We ran PBEsol on rescaled r²SCAN geometries on boron trapped by the aluminum vacancy in AlCTa$_{2}$ (P6$_{3}$/mmc, no. 194) (B coordinated by 4 Al and 6 Ta, vacancy formation energy included, B from B$_{2}$H$_{6}$ releasing H$_{2}$, removed Al referenced to elemental Al) (remark: not checked against measurements) and found that its solution energy (without zero-point energy) is 2.60 eV and its solution energy (with zero-point energy from r2SCAN) is 2.22 eV.
When a Sn substitutional on B in TaB$_{2}$ (tantalum diboride) (P6/mmm, no. 191) is calculated with PBEsol on r²SCAN geometries (remark: not checked against measurements), the solution energy (against bulk Sn and bulk B) is 9.24 eV.
We ran r²SCAN+rVV10 on r²SCAN geometries on an extra Fe atom in organosilicate glass (SiCOH) with CH2 as a quarter of its bridges (charge +1, Fermi level at mid-gap, mean over cells' lowest sites) (remark: not checked against measurements; the glass is a bond-switching model) and found that its solution energy (against bulk Fe) is 3.24 eV and its solution energy (against a free Fe atom) is -1.65 eV.
When the Mo interstitial in HfC (hafnium(IV) carbide) (Fm$\bar{3}$m, no. 225) is calculated with optB86b-vdW on r²SCAN geometries (remark: not checked against measurements), the solution energy (against bulk Mo) is 9.84 eV.
We ran DD-PBE0 on r²SCAN geometries on an excess Co atom in non-crystalline Al$_{2}$SiO$_{5}$ (q = +3, E$_{F}$ = E$_{g}$/2 above the VBM, average of the lowest-energy sites of all cells) (remark: not checked against measurements; a learned potential made the glass; charge or spin leaves the guest in some cells; an electronic state is unsure; this method may prefer other sites) and found that its solution energy (against a free Co atom) is -0.85 eV.
When an excess Ag atom in non-crystalline AlN (q = 0, average of the lowest-energy sites of the cells) is calculated with PBEsol on r²SCAN geometries (remark: not checked against measurements; a learned potential made the glass; the glass settled further in some cells; charge or spin leaves the guest in some cells), the solution energy (against bulk Ag) is 2.09 eV and the solution energy (against a free Ag atom) is -1.00 eV.
We ran PBEsol on r²SCAN geometries on a Co substitutional on Ta in TaN (tantalum(III) nitride) (P$\bar{6}$2m, no. 189) (most favorable crystallographically distinct site) (remark: not checked against measurements; may not be converged with the cell's size) and found that its solution energy (against bulk Co and bulk Ta) is 3.14 eV.
We ran r2SCAN on an excess Ir atom in non-crystalline TiSi$_{2}$O$_{6}$ (q = +3, E$_{F}$ = E$_{g}$/2 above the VBM, average of the lowest-energy sites of all cells) (remark: not checked against measurements; a learned potential made the glass; the glass settled further in some cells) and found that its solution energy (against bulk Ir) is 4.61 eV and its solution energy (against a free Ir atom) is -2.49 eV.
We ran optB86b-vdW on r²SCAN geometries on an Os substitutional on W in WN (tungsten mononitride) (Pm$\bar{3}$m, no. 221) (Δμ$_{i}$ ≤ 0 and vacancy E$_{f}$ ≥ 0 as the only bounds on the rich limits, no limits from other compounds) (remark: not checked against measurements) and found that its solution energy (W-rich, Os from bulk Os) is 1.74 eV and its solution energy (N-rich, Os from bulk Os) is 0.66 eV.
When an excess Li atom in non-crystalline Ru$_{37}$Ta$_{37}$N$_{26}$ (starting positions at the largest voids, after relaxation, mean over sites) is calculated with r2SCAN (remark: not checked against measurements; a learned potential made the glass), the solution energy (against bulk Li) is -0.23 eV.
When an Ag substitutional on Si in NiSi$_{2}$ (nickel disilicide) (Fm$\bar{3}$m, no. 225) (Δμ$_{i}$ ≤ 0 and vacancy E$_{f}$ ≥ 0 as the only bounds on the rich limits, no limits from other compounds) is calculated with optB86b-vdW on r²SCAN geometries (remark: not checked against measurements), the solution energy (Ni-rich, Ag from bulk Ag) is -0.12 eV and the solution energy (Si-rich, Ag from bulk Ag) is 0.37 eV.
We ran optB86b-vdW on r²SCAN geometries on a Re substitutional on Hf in HfB$_{2}$ (hafnium diboride) (P6/mmm, no. 191) (Δμ$_{i}$ ≤ 0 and vacancy E$_{f}$ ≥ 0 as the only bounds on the rich limits, no limits from other compounds) (remark: not checked against measurements; may not be converged with the cell's size) and found that its solution energy (Hf-rich, Re from bulk Re) is 4.02 eV and its solution energy (B-rich, Re from bulk Re) is 0.90 eV.
When an Y substitutional on Si in TiSi (titanium monosilicide) (Pnma, no. 62) (Δμ$_{i}$ ≤ 0 and vacancy E$_{f}$ ≥ 0 as the only bounds on the rich limits, no limits from other compounds) is calculated with optB86b-vdW on r²SCAN geometries (remark: not checked against measurements), the solution energy (Ti-rich, Y from bulk Y) is 2.85 eV and the solution energy (Si-rich, Y from bulk Y) is 4.40 eV.
When an excess Ag atom in non-crystalline In$_{2}$O$_{3}$ (q = +2, E$_{F}$ = E$_{g}$/2 above the VBM, average of the lowest-energy sites of all cells) is calculated with HSE06 on r²SCAN geometries (remark: not checked against measurements; a learned potential made the glass), the solution energy (against a free Ag atom) is -2.12 eV.
When atomic Y incorporated interstitially in a-C:H ([H] = 36 at.%) (q = +1, E$_{F}$ = E$_{g}$/2 above the VBM, average of the lowest-energy sites of all cells) is calculated with r2SCAN (remark: not checked against measurements; the glass is a bond-switching model; an electronic state is unsure; the glass settled further in some cells), the solution energy (against bulk Y) is -0.25 eV and the solution energy (against a free Y atom) is -4.36 eV.
When a Mo substitutional on Rh in RhSi (rhodium monosilicide) (Pnma, no. 62) is calculated with r2SCAN (remark: not checked against measurements), the solution energy (against bulk Mo and bulk Rh) is 1.99 eV.
We ran RPBE on r²SCAN geometries on a Fe substitutional on Nb in N$_{3}$Nb$_{4}$ (I4/mmm, no. 139) (most favorable crystallographically distinct site, rich conditions limited only by the pure elements or spontaneous vacancies, no other intermetallics or compounds included) (remark: not checked against measurements) and found that its solution energy (Nb-rich, Fe from bulk Fe) is 1.87 eV and its solution energy (N-rich, Fe from bulk Fe) is 0.50 eV.
When one Kr atom in SnO$_{2}$ in non-crystalline form (site of lowest insertion energy in one supercell, nearest atom of the unperturbed glass 1.86 Å from its center, tightest contact Kr–O 2.63 Å) is calculated with r²SCAN on r²SCAN+rVV10 geometries (remark: not checked against measurements; a learned potential made the glass), the solution energy (from the free gas, negative if bound) is 3.49 eV.
We ran RPBE on r²SCAN geometries on In on Mo's site in MoSi2 (I4/mmm) (remark: not checked against measurements; may not be converged with the cell's size) and found that its solution energy (against bulk In and bulk Mo) is 5.32 eV.
We ran r²SCAN+rVV10 on one NH3 molecule in GeS$_{2}$ in non-crystalline form (site of lowest insertion energy in one supercell, nearest atom of the unperturbed glass 2.55 Å from its center, tightest contact N–Ge 2.00 Å) (remark: not checked against measurements; a learned potential made the glass) and found that its solution energy (from the free gas, negative if bound) is -1.95 eV and its zero-point correction to the solution energy is 0.12 eV.
When a single Y impurity in carbon-doped silicon oxide (SiCOH) with 25% CH$_{2}$ bridging (q = +1, E$_{F}$ = E$_{g}$/2 above the VBM, average of the lowest-energy sites of all cells) is calculated with PBEsol on r²SCAN geometries (remark: not checked against measurements; the glass is a bond-switching model), the solution energy (against bulk Y) is -0.20 eV and the solution energy (against a free Y atom) is -4.81 eV.
When S trapped at a vacancy of C in TiC (Fm-3m) (S next to 6 Ti, including the vacancy's formation, S taken from H2S with release of H2, removed C referred to the pure element) is calculated with PBEsol on rescaled r²SCAN geometries (remark: not checked against measurements), the solution energy (without zero-point energy) is -0.15 eV and the solution energy (with zero-point energy from r2SCAN) is -0.21 eV.
We ran PBEsol on rescaled r²SCAN geometries on the O interstitial in ZrSi$_{2}$ (zirconium disilicide) (Cmcm, no. 63) (energetically preferred site, O with 1 Si and 1 Zr neighbors, referenced to O$_{2}$ gas) (remark: not checked against measurements) and found that its solution energy (without zero-point energy) is -1.14 eV and its solution energy (with zero-point energy from r2SCAN) is -1.10 eV.
We ran RPBE on r²SCAN geometries on interstitial Rh in IrO2 (P42/mnm) (remark: not checked against measurements) and found that its solution energy (against bulk Rh) is 4.98 eV.
We ran r²SCAN+rVV10 on r²SCAN geometries on an excess Ti atom in non-crystalline Si$_{3}$N$_{4}$ (q = +1, E$_{F}$ = E$_{g}$/2 above the VBM, average of the lowest-energy sites of all cells) (remark: not checked against measurements; a learned potential made the glass; the guest binds to a flaw of the glass in some cells) and found that its solution energy (against bulk Ti) is -0.42 eV and its solution energy (against a free Ti atom) is -5.29 eV.
We ran r2SCAN on Re on Al's site in Mo3Al (Pm-3n) (remark: not checked against measurements) and found that its solution energy (against bulk Re and bulk Al) is 1.66 eV.
When a substitutional Sb atom in Ti (titanium) (P6$_{3}$/mmc, no. 194) is calculated with RPBE on r²SCAN geometries (remark: not checked against measurements), the solution energy (against bulk Sb) is -1.08 eV.
When an excess Sr atom in non-crystalline AlN (q = 0, average of the lowest-energy sites of the cells) is calculated with PBEsol on r²SCAN geometries (remark: not checked against measurements; a learned potential made the glass; charge or spin leaves the guest in some cells; the glass settled further in some cells), the solution energy (against bulk Sr) is 0.69 eV and the solution energy (against a free Sr atom) is -1.13 eV.
When a Co substitutional on Sc in AlSc (Pm$\bar{3}$m, no. 221) (Δμ$_{i}$ ≤ 0 and vacancy E$_{f}$ ≥ 0 as the only bounds on the rich limits, no limits from other compounds) is calculated with PBEsol on r²SCAN geometries (remark: not checked against measurements; may not be converged with the cell's size), the solution energy (Sc-rich, Co from bulk Co) is 0.87 eV and the solution energy (Al-rich, Co from bulk Co) is -0.06 eV.
When an Os substitutional on Ta in Ta$_{2}$N (tantalum heminitride) (P$\bar{3}$1m, no. 162) is calculated with optB86b-vdW on r²SCAN geometries (remark: not checked against measurements), the solution energy (against bulk Os and bulk Ta) is 2.78 eV.
We ran PBEsol on r²SCAN geometries on a Mn substitutional on Si in Mo$_{3}$Si (trimolybdenum silicide) (Pm$\bar{3}$n, no. 223) (Δμ$_{i}$ ≤ 0 and vacancy E$_{f}$ ≥ 0 as the only bounds on the rich limits, no limits from other compounds) (remark: not checked against measurements) and found that its solution energy (Mo-rich, Mn from bulk Mn) is 0.33 eV and its solution energy (Si-rich, Mn from bulk Mn) is 1.81 eV.
We ran PBEsol on r²SCAN geometries on a Ca substitutional on Ti in TiN (titanium(III) nitride) (Fm$\bar{3}$m, no. 225) (remark: not checked against measurements) and found that its solution energy (against bulk Ca and bulk Ti) is 2.40 eV.